Calculations on Ba4SnGe3O12 [P1] with DFT-PBEsol yield an ε_s of 13.8.
Calculations on Ba2CaWO6 (barium calcium tungstate) [C2/m, No. 12] (-2% [001] uniaxial strain) with DFT-r2SCAN yield an ε_s of 26.6.
Calculations on Cd2Zn3Se4Te [Imm2, No. 44] (using the Mg2Zn3Se4Te cell parameters) with DFT-r2SCAN (remark: doubtful) yield an ε_s of 9.8.
Calculations on MgBiS2Br [C2/m, No. 12] with DFT-r2SCAN yield an ε_s of 21.3.
With DFT-PBEsol, we obtain for HfRhAs [F-43m, No. 216] (using the TiRhAs cell parameters) (remark: doubtful) an ε_s of 19.9.
With DFT-PBEsol, we obtain for Ca3Ta2O8 [R-3m] an ε_s of 35.6.
Calculations on Ba4SiGeS4Se4 [Pm] with DFT-r2SCAN yield an ε_s of 11.6.
With DFT-PBEsol, we obtain for YScIn2N4 [Pmm2, No. 25] an ε_s of 54.8.
Calculations on LiAg2SbS4 [I-4, No. 82] with DFT-PBEsol (remark: doubtful) yield an ε_s of 11.4.
Calculations on Ba2ZrSnN4 [I-4] with DFT-PBEsol yield an ε_s of 18.1.
With DFT-PBEsol, we obtain for Ba5SrS2Se4 [C2/m, No. 12] an ε_s of 14.5.
Calculations on CaIn2TiO6 [R3, No. 146] with DFT-PBEsol yield an ε_s of 18.0.
Calculations on Sr2ScNbO6 [R-3] (on the lattice of Sr2ScBiO6) with r²SCAN+D3(BJ)-ATM yield an ε_s of 91.2.
Calculations on BaCdOSe [P6_3mc, No. 186] (under biaxial strain of +0.75% in the (0001) plane) with r²SCAN+D4 yield an ε_s of 11.1.
With DFT-PBEsol, we obtain for Cd2SnSiP4 [I-4, No. 82] (under biaxial strain of +2.4% in the (110) plane) (remark: doubtful) an ε_s of 15.3.
Calculations on ScCuSe2 [P-42_1m, No. 113] (using the ScCuS2 cell parameters) with DFT-r2SCAN (remark: doubtful) yield an ε_s of 18.7.